According to HSE06 ΔSCF on r2SCAN+rVV10 geometries, a Zr atom (in C6H18N3Zr; bonded to 3 N, and to 2 O of the surface) of the adsorbed product of the step O-H* + Zr(NMe2)4 → O-Zr(NMe2)3* + HNMe2 on (-111)-oriented monoclinic ZrO2 after surface hydroxylation (4.5 × 10¹⁴ OH/cm² in bridging sites) (surface coverage 0.75 nm⁻²) (remark: its lab check passed, but had no case like this; its calibration, in a metal, may not carry over; the product may have lower forms; less sure for a transition metal in a compound) has a Zr 3d5/2 BE (vs. E_vac of the adsorbate-free surface, one-point calibration to experiment) of 185.26 eV.